PBEsol on HSE06 geometries predicts that the (V(Ti)–V(O)) defect complex in tetragonal strontium titanate (charge -1, spin 1/2, on the O site with 4 Sr and 2 Ti at a mean 2.49 Å, about C1 symmetry, nucleus: Ti with 6 O at 1.84 to 2.03 Å, 2.0 Å from the atom with the most spin) (remark: this charge is never the stable one; some of the distortion may be the host's own) has an A_iso(⁴⁷Ti) of 3.63 MHz, a ⁴⁷Ti anisotropic hyperfine coupling b (A∥ = a + 2b) of -0.58 MHz, a ⁴⁷Ti QCC of -20.1 MHz and a spin density integrated over the atom's Voronoi cell of -0.026 electrons.